DFT results

## AgPdLu₂ (P4/mmm, No. 123), +1% uniaxial strain along [110]
HSE results
theoretical energy band gap: 0.00 eV